Computed values

## K3SbS3 (R3m)
MS2 results
volume: 30.6 Å³ per atom

## trigonal AsAuGe (P3m1, #156)
DFT (r2SCAN) results
volume: 19.2 Å³ per atom